Computed values

SnCdCa (P6̄2m), r2SCAN lattice parameters and atomic positions by r2SCAN + SOC -> ρ₀λ product along a (constant mean free path approximation) 115 ×10⁻¹⁶ Ω m², ρλ along the c axis at constant λ 176 ×10⁻¹⁶ Ω m², constant-mean-free-path ρλ (harmonic mean over the three principal axes) 130 ×10⁻¹⁶ Ω m²
Li2IrIn (F-43m), r2SCAN structure by DFT-HSE06 -> resistivity–mean free path product, constant-λ approximation 11.3 ×10⁻¹⁶ Ω m²
TlMgLi₂ (Fm3̄m), r2SCAN lattice parameters and atomic positions by LAK -> resistivity–mean free path product, constant-λ approximation 11.4 ×10⁻¹⁶ Ω m²
skutterudite Ru₄BaSb₁₂, r2SCAN lattice parameters and atomic positions by DFT-r2SCAN -> resistivity–mean free path product, constant-λ approximation 57.8 ×10⁻¹⁶ Ω m²
Pd₃S (Cmcm), r2SCAN-relaxed structure, b < c < a by LAK -> ρ₀λ product along a (constant mean free path approximation) 18.8 ×10⁻¹⁶ Ω m², ρ₀λ product along b (constant mean free path approximation) 50.0 ×10⁻¹⁶ Ω m², ρλ along the c axis at constant λ 38.5 ×10⁻¹⁶ Ω m², constant-mean-free-path ρλ (harmonic mean over the three principal axes) 30.3 ×10⁻¹⁶ Ω m²
Sn₅Ir₆B₂ (P6̄2m), r2SCAN lattice parameters and atomic positions by DFT-PBEsol -> ρ₀λ product along a (constant mean free path approximation) 35.1 ×10⁻¹⁶ Ω m², ρλ along the c axis at constant λ 21.0 ×10⁻¹⁶ Ω m², constant-mean-free-path ρλ (harmonic mean over the three principal axes) 28.7 ×10⁻¹⁶ Ω m²
AlTiAu₂ (Fm3̄m), r2SCAN lattice parameters and atomic positions by DFT-PBEsol (remark: the lattice has imaginary phonons at 295 K in one or more functionals) -> resistivity–mean free path product, constant-λ approximation 12.4 ×10⁻¹⁶ Ω m²
fcc calcium (Fm3̄m) by DFT-r2SCAN (remark: not checked against measurements) -> resistivity–mean free path product, constant-λ approximation 12.7 ×10⁻¹⁶ Ω m²